## wurtzite GaN, nearest-neighbor B<sub>Ga</sub>–Li<sub>Ga</sub> pair, lowest formation energy configuration for each q
DFT-r2SCAN results
remark: not checked against measurements
P<sub>min</sub> (q = -2, E<sub>F</sub> at VBM), lowest principal value of the elastic dipole tensor P<sub>ij</sub> (P > 0 for expansion): -17.6 eV
middle eigenvalue of the elastic dipole tensor, charge state -2, E<sub>F</sub> at the valence band maximum (positive for lattice expansion): -13.5 eV
most positive principal value of the elastic dipole tensor for charge state -2, Fermi level pinned at the VBM (positive for an expansive defect): -11.7 eV